{"compound": "Al2GeS4", "space_group": "Cccm", "method": "r²SCAN", "heat of formation [eV atom⁻¹]": -0.8}